Calculations on a sulfur vacancy in RbKS (Pnma, no. 62) with DD-RSH-CAM (remark: further charges may be stable) yield a (2+/+) thermodynamic transition level above the valence band edge of 2.02 eV, a (2+/+) thermodynamic transition level below the conduction band edge of 2.70 eV, a (+/0) thermodynamic transition level above the valence band edge of 3.40 eV and a (+/0) thermodynamic transition level below the conduction band edge of 1.32 eV.